First-principles data

formula & symmetry & theory & result \\
\hline
V2CSb & P63/mmc & SCAN & density of states within about 0.2 eV of the Fermi level 0.906 states/eV per atom \\
C16H11BrO & P1 & r2SCAN+rVV10 & formation energy -0.08 eV per atom \\
Y2CrRu2 & Immm & GGA-PBEsol & density of states within about 0.2 eV of the Fermi level 0.967 states/eV per atom; shear modulus (Hill average) 38.71 GPa; Young's modulus (Hill average) 105.9 GPa; Poisson's ratio (Hill average) 0.368; longitudinal speed of sound in a polycrystal 4.929 km/s; transverse speed of sound in a polycrystal 2.253 km/s \\
CdHgZnSe3 & P3m1 & LDA & formation energy -0.43 eV per atom \\